DFT results

compound	system	functional	remark	isotropic ¹⁷O hyperfine coupling a [MHz]	axial ¹⁷O hyperfine coupling b (A∥ = a + 2b) [MHz]	quadrupole coupling eQVzz/h of ¹⁷O [MHz]	net spin on the atom (in its Voronoi cell) [electrons]
m-HfO2	C–Sn defect pair (C_O–Sn_Hf), charge -1, spin 1/2, on the O site with 4 Hf at a mean 2.20 Å, about C1 symmetry, nucleus: O with 3 Hf at 2.08 to 2.14 Å, 2.68 Å from the atom with the most spin	DD-PBE0 on HSE06 geometries	this charge is never the stable one	-13.7	-7.38	1.56	0.045